Calculated properties

Al_In (site 3 of 3) in monoclinic Sc3In3Ga2N8 (space group Pm) (site fraction 1/6) was studied in r2SCAN meta-GGA, where its unit-cell parameter a equals 5.880 Å, its cell length b equals 3.418 Å, its c lattice constant equals 10.92 Å, its mean dopant–neighbour distance over the 4 closest atoms equals 1.931 Å and its relative change in volume per atom equals -2.543 %.
Y_Zr (site 3 of 3) in tetragonal Zr5Ru (space group P4/mmm) (site fraction 1/20) was studied in r2SCAN meta-GGA, where its unit-cell parameter a equals 3.271 Å, its c lattice constant equals 12.06 Å, its mean dopant–neighbour distance over the 12 closest atoms equals 3.256 Å and its relative change in volume per atom equals 1.252 %.
Lu substituting for Y in rock-salt YN (space group Fm-3m) (1 in 16) was studied in r2SCAN meta-GGA, where its unit-cell parameter a equals 4.888 Å, its mean dopant–neighbour distance over the 6 closest atoms equals 2.419 Å and its relative change in volume per atom equals -0.532 %.
Within r2SCAN meta-GGA, WPd4 (space group I4/m) is found to have a unit-cell parameter a of 6.224 Å, a c lattice constant of 3.838 Å, a crystal density of 13.61 g/cc, a nearest-neighbor distance averaged over all atoms of 2.718 Å and a mean bond length at the Pd site for 12-fold coordination of 2.764 Å.
Within r2SCAN meta-GGA, Pb substituting for Sn in Ba2ZrSnO6 (space group Fm-3m) (1 in 4) is found to have a unit-cell parameter a of 8.370 Å, a mean dopant–neighbour distance over the 6 closest atoms of 2.134 Å and a relative change in volume per atom of 1.387 %.
When Ni (Fm-3m) is measured, a = 3.524 Å (fcc, 298 K) and the density is 8.908 g/cm³ (ccp, 293 K). Within DFT (PBEsol), Ni is found to have a unit-cell parameter a of 3.462 Å, a crystal density of 9.394 g/cc, a nearest-neighbor distance averaged over all atoms of 2.448 Å and a mean bond length at the Ni site for 12-fold coordination of 2.448 Å.
rhombohedral Hf2ZrS3Se3 (space group R3) was studied in HSE06+D3, where its unit-cell parameter a equals 6.389 Å, its c lattice constant equals 18.56 Å, its crystal density equals 5.930 g/cc, its nearest-neighbor distance averaged over all atoms equals 2.578 Å and its mean bond length at the Hf site for 6-fold coordination equals 2.596 Å.
Sb_Pb in orthorhombic YCuPbS3 (space group Pnma) (site fraction 1/8) was studied in HSE06 hybrid DFT, where its unit-cell parameter a equals 10.28 Å and its cell length b equals 3.927 Å.